{"compound": "the gas-phase dissociation NiClBr → NiBr + Cl", "method": "PBE0-D3(BJ)//ωB97X-D3(BJ)", "remark": "not checked against measurements", "bond dissociation energy at 0 K [eV]": 3.81}
{"compound": "bulk ScF3", "space_group": "Pm-3m", "system": "etch reaction ScF3(s) + CH3OH(g) → ScF2(OCH3)(g) + HF(g)", "method": "r2SCAN+rVV10", "overall reaction energy per atom removed [eV]": 4.26}